Calculated properties

* Ca2BiCl (calcium bismuth chloride) (R-3m, #166): r2SCAN meta-GGA optical dielectric constant calculated with r2SCAN 6.64